Calculations on Ba₃SrCaO₅ (Cm) with HSE06 (remark: doubtful) yield a mean electron mass of 0.56 electron masses.

With r2SCAN+D3(BJ), we obtain for Ir₂Bi₂SeS (P2₁) a mean electron mass of 0.37 electron masses.

Calculations on Sr₆Bi₃I₂Br (C2/m) with r2SCAN+D3(BJ)-ATM (remark: doubtful) yield a mean electron mass of 0.22 electron masses.

Calculations on CaMg3Sb2N6 (P1) with r2SCAN yield a mean electron mass of 0.25 electron masses.